reaction [Hf(OH)4(H2O)2] + C2H5NO2 ⇌ [Hf(C2H5NO2)(OH)4(H2O)] + H2O in aqueous solution, ligand, in any protonation state: glycinate; ωB97M-V/SMD//B3LYP-D4 with no outer waters (remark: not checked against measurements, and ωB97M-V/SMD's mean absolute error on binding constants is 8.1 log units); log10(Keq) at T = 25 °C 3.9; ΔG°_rxn(25 °C) -22.0 kJ mol⁻¹
the aqueous equilibrium [CrO2Cl(OH)] + Cl⁻ + H2O + H⁺ ⇌ [CrO2Cl2(H2O)2]; LC-ωPBE-D3(BJ)/SMD//B3LYP-D4 with no outer waters and a literature proton hydration energy (remark: not checked against measurements, and ωB97M-V/SMD's mean absolute error on binding constants is 8.1 log units); log10(Keq) at T = 25 °C -2.7
Si(001)-(2×1), bare except at the reaction site, reaction SiH2Cl* → SiH2* + Cl* (decomposition of an adsorbed fragment; the group's Cl moves to a surface Si atom that is three or more bonds from its site, and its Si atom bonds to a surface Si atom that is two bonds from its site) at the two atoms of one dimer (Si-SiH2Cl and Ge-Cl), 2.36 nm² cell; transition-state theory on HSE06-D3(BJ)//r2SCAN+rVV10 (remark: r2SCAN+rVV10 missed its lab check on barriers; a lower path may exist; a state with two lone dangling bonds may have a lower, spin-polarized form); log k (base 10, s⁻¹), 400 °C 7.1; log k (base 10, s⁻¹), 600 °C 8.2; log k (base 10, s⁻¹), 800 °C 8.9; log k (base 10, s⁻¹), 1000 °C 9.3
AlSb (F-43m), slip by 1/2[1-10] on (111), in the shuffle set, with 10×10²⁰ free electrons per cm³; LDA on r2SCAN geometries (remark: not checked against measurements); unstable stacking fault energy γ_usf with relaxation only normal to the slip plane 603 mJ/m²
4H-silicon carbide, Al-C pair (Al_Si–C_i), 4H polytype, charge 0, spin 1/2, on the quasi-cubic site of Si, about Cs symmetry; PBEsol on HSE06 geometries; net spin magnetization summed over all Al sites 0.00 electrons; net spin magnetization summed over all C sites 0.74 electrons; net spin magnetization summed over all Si sites 0.26 electrons
formation of the AsCl2⁺/F⁻ ion pair in electron collisions with free AsFCl2 molecules; PBE0-D3(BJ)//ωB97X-D3(BJ) (remark: not checked against measurements); thermochemical threshold Eth(0 K) 9.83 eV
Mo(321) slab with an Al(CH3) adsorbate layer, 1.11 nm² cell; r2SCAN+rVV10//rev-vdW-DF2 (remark: not checked against measurements; a forced packing, past saturation); E_form per adsorbate (mean, 13.5 nm⁻², reference states Al(s), CH4(g), H2(g)) -0.16 eV
α-cristobalite SiO2(101) with 4.9 single silanols per nm², C atom (in C2H6AlO3; bonded to 3 H and Al) of the adsorbed product of the step O-AlMe2* + O3 → O-AlMe(CH2-OOOH)* (earlier: AlMe3 monomer binds at O-H and loses Me as CH4), coverage 0.61 per nm²; r2SCAN ΔSCF on r2SCAN+rVV10 geometries (remark: not checked against measurements; the product may have lower forms); C 1s core-level shift (CLS) referenced to C coordinated by 3 H and Al in the free AlMe3 molecule -0.08 eV; initial-state C 1s binding-energy shift vs. C bound to 3 H and Al in gas-phase trimethylaluminum 0.59 eV; final-state (screening) part of the C 1s shift (relative to C bonded to 3 H and Al in gaseous AlMe3) -0.67 eV
indium zinc oxide (amorphous, 1 In per 2 Zn), Zn atom (bonded to 4 O; 3.43 Å from the defect) at an O vacancy holding one H (charge +1; as H on metal; the missing O was bonded to 2 In and 2 Zn; nearest metals Zn at 2.0 Å, Zn at 2.1 Å, In at 2.1 Å, In at 2.4 Å and Zn at 3.4 Å); HSE06 on r2SCAN geometries (remark: such values missed their lab check; a learned potential made the glass; the sign means little, as η is near 1); ⁶⁷Zn quadrupole coupling constant (C_Q) -17.3 MHz
CdBa (No. 221), r2SCAN structure; HSE; average Fermi velocity 7.51 ×10⁵ m/s
the reaction SiF3CH3* → SiF2CH3* + F* on Ru(0001); harmonic transition-state theory on RPBE//rev-vdW-DF2 (remark: DFT didn't follow the whole path); lg(k_rev/s⁻¹) at 300 °C, site-normalised, unit coverages 9.6; log10 of the probability of reaction per surface impingement from the gas at 300 °C -14.4
V_O near the a-HfO2/a-InGa3Zn2O8 interface, 0.1 Å into the amorphous HfO2 from interface 2, at a site bonded to 2 Hf + 1 In + 1 Zn; HSE (remark: one site in one model; one charge is only metastable; the defect moves or rebonds away from this site; not converged with the cell's size; a lower structure may be missing; this method missed its lab check; includes rebonding); mass-weighted distortion ΔQ (+2/0) 25.0 amu^½ Å
c-silicon, In-Sn pair (In_Si–Sn_Si), charge 0, spin 1/2, about C3v symmetry, nucleus: Si with 4 Si at 2.34 to 2.36 Å, 6.14 Å from the atom with the most spin, mean of 3 alike; PBEsol on HSE06 geometries (remark: the isotropic part lacks core polarization); Si-29 contact hyperfine constant -6.32 MHz; ²⁹Si anisotropic HFCC A_aniso (A∥ = A_iso + 2A_aniso) -3.42 MHz
clean NiSi(010) surface (indexed in Pnma with b as the shortest axis), C atom (bonded to H and 2 C, and to Ni of the surface) of intact adsorbed hexafluoroacetylacetone (enol), coverage 0.89 per nm²; RPBE ΔSCF on r2SCAN+rVV10 geometries (remark: its lab check passed, but had no case like this; the thin slab distorts; the surface is metastable, as it has a lower form); Fermi-referenced C 1s XPS binding energy calibrated to a single measured peak 284.67 eV
gas-phase dissociative ionization e⁻ + FeCpH(CO) → FeCp(CO)⁺ + H + 2 e⁻; B2GP-PLYP-D3(BJ)//ωB97X-D3(BJ) (remark: not checked against measurements; a ground state's spin is unsure); thermochemical threshold Eth(0 K) 9.46 eV
initially clean Ir(111) after adsorption of 23.6 F atoms per nm², reaction HF(g) → F(surface) + 1/2 H2(g), 0.76 nm² cell; r2SCAN+rVV10 (remark: this method missed its lab check; a rebuilt layer, which a real surface needn't reach); average reaction energy from zero to this coverage 0.51 eV
(001)-oriented monoclinic HfO2 after surface hydroxylation (7.6 × 10¹⁴ OH/cm² in bridging sites), surface O atom (bonded to H and 2 Hf; level with the surface's top heavy atom; one of 4 alike); HSE06 ΔSCF on r2SCAN+rVV10 geometries (remark: its lab check passed, but had no case like this); O 1s binding energy (referenced to the vacuum level, calibrated to one measured line) 536.46 eV; binding energy offset of the oxygen 1s photoemission peak from the substrate's own peak 1.15 eV
a-HfO2/a-Al2O3 stack, O atom (bonded to 4 Hf at 2.09 to 2.62 Å; 1.1 Å into the amorphous HfO2 from the interface) in a stack; PBEsol ΔSCF on HSE06 geometries (remark: atoms' shifts narrowly missed their lab check; one small model of the interface); O 1s BE shift (reference: mean peak position inside the amorphous HfO2 film) 0.63 eV; initial-state contribution to the O 1s core-level shift relative to the mean line inside the amorphous HfO2 0.54 eV; final-state contribution to the O 1s core-level shift relative to the mean line inside the amorphous HfO2 0.09 eV
Ruddlesden-Popper Sr3Ti2O7 with 4 Sr replaced by Ca per 2 formula units, lowest arrangement found, stress-free, space group Cmc21, the ideal Ruddlesden-Popper cell's axes a ≤ b, single domain at 0 K and fixed strain; LDA (remark: the same calculation in r2SCAN+rVV10 missed its lab check; the cell is polar, so this may be a frozen ferroelectric's response); static relative permittivity εr (lowest principal value) 26.5; median eigenvalue of the static permittivity tensor εs 59.6; highest principal value of the static permittivity tensor 84.3
CoAl (Pm-3m), free-standing 1.31 nm diameter [110] nanowire, 48 atoms per repeat, as Al24Co24; RPBE on rescaled PBEsol geometries (remark: not checked against measurements); energy ΔE above the bulk crystalline phase (T = 0 K) 0.526 eV per atom; energy relative to bulk, normalised to the nominal surface area (T = 0 K) 2.37 J/m²
N-covered NiAl(110) at a coverage of 4.3 N atoms/nm², starting from the clean surface, 0.92 nm² cell; r2SCAN+rVV10 (remark: a rebuilt layer, which a real surface needn't reach); Q_Bader (mean, before modification) of surface Ni that ends up bonded to 1 added N -1.81 e; mean QTAIM (Bader) atomic charge of surface Ni in the modified surface, 1 added N attached -0.72 e; pre-modification average Ni–Al back-bond distance (bonds that remain unbroken) at surface Ni sites that bind 1 added N 2.445 angstrom; mean bond distance from surface Ni carrying 1 added N to its back-bonded Al neighbors, intact bonds, after modification 2.555 angstrom
amorphous InGaZnO4 (cooled at 3 K/ps), In atom (bonded to 5 O; to 4 O without the defect; 3.47 Å from the defect) at an O vacancy (charge 0; the missing O was bonded to 3 Ga; nearest metals Ga at 1.7 Å, Ga at 1.9 Å, Ga at 2.4 Å, Ga at 2.8 Å and Zn at 3.3 Å); r²SCAN (remark: such values missed their lab check, which had only other elements; a learned potential made the glass); ¹¹⁵In quadrupolar coupling constant C_Q 153 MHz; quadrupolar asymmetry parameter ηQ 0.22
the gas-phase dissociative ionization e⁻ + SiEt(NMe2)2 → Si(NMe2)2⁺ + C2H5 + 2 e⁻; ωB97M-V//ωB97X-D3(BJ) (remark: not checked against measurements); thermochemical threshold Eth(0 K) 9.03 eV
amorphous In-Ga-Zn oxide (In:Ga:Zn = 3:1:2), Ga atom (bonded to 4 O; 3.61 Å from the defect) at interstitial H (charge -1; as H on metal; nearest metals In at 1.7 Å, In at 3.1 Å, In at 3.3 Å, Ga at 3.6 Å and Zn at 3.7 Å); r²SCAN (remark: such values missed their lab check; a learned potential made the glass; usually not the lowest form at this charge); NQCC C_Q for Ga-71 -10.4 MHz; quadrupolar asymmetry parameter ηQ 0.50
BN (F-43m), interstitial Fe, charge +2; HSE (remark: from a small supercell, whose images affect the defect strongly); nearest-neighbor Fe–B distance (4 B atoms) 1.80 angstrom; nearest-neighbor Fe–N distance (3 N atoms) 1.88 angstrom; 4th to 6th shortest Fe–N interatomic distance 1.90 angstrom
indium gallium oxide (amorphous, 1 In per 1 Ga), Ga atom (bonded to 5 O; 3.82 Å from the defect) at an O vacancy holding one H (charge -1; as H on metal; the missing O was bonded to 1 In and 2 Ga; nearest metals Ga at 1.9 Å, Ga at 2.1 Å, In at 2.2 Å, In at 3.5 Å and Ga at 3.7 Å); r²SCAN (remark: such values missed their lab check; a learned potential made the glass; metals trap two of the electrons, and in HSE06 such forms are almost never as stable as charge +1); NQCC C_Q for Ga-71 7.6 MHz; quadrupolar asymmetry parameter ηQ 0.51
HfSiO4 (I41/amd), N on O's site, charge +3, spin 1, about C1 symmetry, nucleus: O with 1 Si at 1.63 Å and 2 Hf at 2.15 to 2.22 Å, 2.92 Å from the atom with the most spin; HSE (remark: this charge is never the stable one; a lower, rearranged state exists); p contribution to the site's PAW-sphere spin magnetisation 0.012 electrons
He–Co pair (neutral atoms, isolated), lowest electronic state found, relative to the separate atoms; scalar-relativistic Hartree-Fock (remark: not checked against measurements); interatomic potential energy U(r) at r = 1.2 Å 5.988 eV; interatomic potential energy U(r) at r = 1.3 Å 4.327 eV; interatomic potential energy U(r) at r = 1.4 Å 3.219 eV; interatomic potential energy U(r) at r = 1.5 Å 2.474 eV; interatomic potential energy U(r) at r = 1.6 Å 1.951 eV; interatomic potential energy U(r) at r = 1.8 Å 1.274 eV
ditungsten carbide (W2C) (No. 162), C-site Ru, the lowest of the inequivalent sites; PBEsol on r2SCAN geometries (remark: not checked against measurements); Ru impurity formation energy, referenced to bulk Ru and diamond 4.79 eV
first transition state in the aqueous oxidation of the Si-H bond of Si(OH)2F-H by HO2⁻, 3 further explicit waters, etchant at 1 mol/L, multistep oxidation; at this point: Si-O forms; B3LYP-D4/C-PCM; interatomic distance r(Si-H) for the bond to the departing group 1.466 angstrom; abs(ν_imag) 46 1/cm; silicon–oxygen separation along the forming bond 2.777 angstrom; angle between the forming bond and the leaving-group bond 74 degrees
chromium-doped HfO2, monoclinic P21/c polymorph, 18.8% cation-site substitution, 4.69% of O sites vacant as compensation, stress-free, one quasi-random Hf26Cr6O61 cell; r²SCAN; mean strain-clamped static permittivity, electronic plus ionic 17.2; minimum principal value of the static relative permittivity tensor at fixed strain 14.9; intermediate principal clamped static permittivity ε^S 17.9; ε_max^S (static, largest principal value) 18.7
Cl substituting for Ru at the metastable form of the coincidence interface of RuAl(110) with O-terminated α-quartz SiO2(0001), substituting for Ru 0.2 Å from the interface plane, towards the SiO2, one solute atom per 1.26 nm², matched at 10:6 surface cells, rotated by 0°, SiO2 strained by 1.1% and -1%; r²SCAN (remark: not checked against measurements; an idealized interface, with no sites tried inside the SiO2; the partner has distorted; the clean interface may be only metastable; a lower, rearranged form isn't counted; the host has moments that may be an artifact; the interface was relaxed in a higher electronic state; the solute relaxes over 1 Å off that site); solute segregation energy, referenced to a substitutional site in bulk RuAl (negative values favour segregation) -4.70 eV